Calculated properties

formula & symmetry & case & method & remark & scandium-45 isotropic hyperfine constant [MHz] & b(⁴⁵Sc) (where A_∥ = a + 2b) [MHz] \\
\hline
monoclinic HfO2 & - & Sc–Zr complex (Sc_{Hf}–Zr_{Hf}), charge 0, spin 1/2, about C1 symmetry, nucleus: Sc with 7 O at 2.06 to 2.33 Å, part of the defect, 2.19 Å from the atom with the most spin & DD-PBE0 on HSE06 geometries & transition-metal guests' couplings missed their lab check & -11.4 & -0.32 \\
HfO4Zr & Pc & Sc substituting for Hf, polar orthorhombic phase, Hf and Zr in alternate (001) planes, charge +1, spin 1, about C1 symmetry, nucleus: Sc with 7 O at 2.08 to 2.25 Å, part of the defect, 2.15 Å from the atom with the most spin & PBEsol on HSE06 geometries & transition-metal guests' couplings missed their lab check; a lower, rearranged state exists & -8.74 & 0.37 \\